We ran DFT (PBEsol) on Cd$_{4}$Mg$_{3}$ZnS$_{2}$Te$_{6}$ in Cm and found that its computed smallest direct gap is 0.930 eV.
When Co$_{8}$NiAg in P3m1 (+3% biaxial strain in the (11-20) plane) is calculated with DFT (PBEsol), the largest spin moment on one atom is 1.693 μB, the energy relative to the unstrained cell is 21.69 meV/atom and the mean in-plane stress, positive in tension is 10.29 GPa.
We ran DFT (PBEsol) on V$_{3}$Mo$_{4}$ in I4/mmm (+0.75% biaxial strain in the (110) plane) and found that its density of states within about 0.2 eV of the Fermi level is 0.611 states/eV per atom, its energy relative to the unstrained cell is 1.752 meV/atom and its mean in-plane stress, positive in tension is 2.621 GPa.
We ran rVV10 on C10H12N2O8S2 in P-1 (+1% biaxial strain in the (001) plane) and found that its energy relative to the unstrained cell is 0.111 meV/atom and its mean in-plane stress, positive in tension is 0.172 GPa.